First-principles data

La6RhZn2 in P-62m, no. 189, neutral Rh_i, supercell of 27 atoms | AM05 | density of states N(E) averaged over approximately EF ± 0.4 eV: 1.204 states/eV per atom
Ba3Ge2Te6 in I4/mmm, no. 139, neutral N_i, supercell of 33 atoms | DFT (PBEsol) (remark: doubtful: the average over energy may be far from the value at the Fermi level itself, and can even change the other way) | density of states N(E) averaged over approximately EF ± 0.4 eV: 0.326 states/eV per atom
NbIn in I4/mmm, no. 139, neutral Nb_In, supercell of 24 atoms | r2SCAN+SOC | density of states N(E) averaged over approximately EF ± 0.4 eV: 0.638 states/eV per atom
VNi5As in P4/mmm, no. 123 | r2SCAN meta-GGA | density of states N(E) averaged over approximately EF ± 0.4 eV: 0.756 states/eV per atom | spin polarization around the Fermi energy: 42.87 % | maximum site-projected spin moment: 1.035 μB